Calculated properties

Tl2ScPaSe4 (space group P2/m) was studied in r2SCAN+rVV10, where its Fermi-level density of states equals 0.42 per eV per atom. trigonal ZrTa4Nb (space group P-3m1) was studied in r2SCAN, where its Fermi-level density of states equals 1.41 per eV per atom.